DFT results

At the HSE06 level, Pb substituting for Sn in NbMoSn4 (space group I4/mcm) (1 in 16) shows an electronic density of states near the Fermi level (within about 0.4 eV) of 0.454 states/eV per atom.
At the PBEsol level, the wurtzite-derived beryllium silicon nitride (100) surface (12.4 Å film) shows an electron affinity of 3.43 eV.
At the PBEsol level, the monoclinic Co5Cr (100) surface (space group C2/m, no. 12) (3.7 Å film) (remark: doubtful) shows an E_surf of 3.13 J m⁻².
According to HSE06, the tetragonal CrNa3O4 (100) surface (space group I-42m, no. 121) (5.0 Å film) (remark: doubtful: it includes the strain energy of another functional's geometry) has an E_surf of 0.64 J m⁻².